crystal; functional; remark; result
Co-Fe-P amorphous alloy (15 at.% Fe and 15 at.% P, balance Co); DFT (r2SCAN); a learned potential made the glass; "dens. 8.099 g/cm3; mean coordination 12.2; bond length (mean) 2.505 Å; per-atom formation energy -0.0635 eV atom⁻¹"
a-Se-Si-Sb (25 at.% Si and 15 at.% Sb, balance Se); r2SCAN+rVV10; a learned potential made the glass; "dens. 3.839 g/cm3; Young's modulus 15.1 GPa; mean coordination 2.67; bond length (mean) 2.402 Å; per-atom formation energy -0.318 eV atom⁻¹"
a-IZO (Zn:In = 64:36); r2SCAN+rVV10; a learned potential made the glass; "dens. 6.134 g/cm3; Young's modulus 96.3 GPa; mean coordination of the cations 4.62; bond length (mean) 2.054 Å; per-atom formation energy -1.63 eV atom⁻¹"
a-Ge-S-P-Sb (31 at.% S, 11 at.% P and 8 at.% Sb, balance Ge); r2SCAN+rVV10; a learned potential made the glass; "dens. 4.202 g/cm3; Young's modulus 47.8 GPa; mean coordination 3.23; bond length (mean) 2.428 Å; per-atom formation energy -0.0302 eV atom⁻¹"
W-B-Ta amorphous alloy (37 at.% B and 5 at.% Ta, balance W); DFT (r2SCAN); a learned potential made the glass; "dens. 15.84 g/cm3; mean coordination 11.5; bond length (mean) 2.612 Å; per-atom formation energy 0.0134 eV atom⁻¹"
amorphous gallium germanium tungsten silicon oxide (Ga0.5Ge0.2W0.2Si0.1O1.95); r2SCAN+rVV10; a learned potential made the glass; "dens. 4.718 g/cm3; Young's modulus 60.4 GPa; mean coordination of the cations 4.51; bond length (mean) 1.828 Å; per-atom formation energy -2.07 eV atom⁻¹"
a-IGZO (Zn:Ga:In = 68:24:8); r2SCAN+rVV10; a learned potential made the glass; "dens. 5.552 g/cm3; Young's modulus 94.2 GPa; mean coordination of the cations 4.28; bond length (mean) 1.974 Å; per-atom formation energy -1.69 eV atom⁻¹"
amorphous As5S46Te44Se5; r2SCAN+rVV10; a learned potential made the glass; "dens. 4.214 g/cm3; Young's modulus 15.5 GPa; mean coordination 2.17; bond length (mean) 2.479 Å; per-atom formation energy 0.112 eV atom⁻¹"
a-Te-S-Ga (38 at.% S and 9 at.% Ga, balance Te); r2SCAN+rVV10; a learned potential made the glass; "dens. 4.689 g/cm3; Young's modulus 21.6 GPa; mean coordination 2.37; bond length (mean) 2.528 Å; per-atom formation energy -0.0550 eV atom⁻¹"
amorphous Cu64La23Ti13; DFT (r2SCAN); a learned potential made the glass; "dens. 7.174 g/cm3; bond length (mean) 2.898 Å; per-atom formation energy -0.0462 eV atom⁻¹"
amorphous silicon aluminum yttrium oxide (Si0.55Al0.28Y0.17O1.775); r2SCAN+rVV10; a learned potential made the glass; "dens. 3.006 g/cm3; Young's modulus 86.9 GPa; mean coordination of the cations 4.49; bond length (mean) 1.836 Å; per-atom formation energy -3.17 eV atom⁻¹"
amorphous bismuth tantalum hafnium oxide (Bi0.39Ta0.33Hf0.28O1.97); r2SCAN+rVV10; a learned potential made the glass; "dens. 8.734 g/cm3; Young's modulus 88.2 GPa; mean coordination of the cations 5.91; bond length (mean) 2.153 Å; per-atom formation energy -2.68 eV atom⁻¹"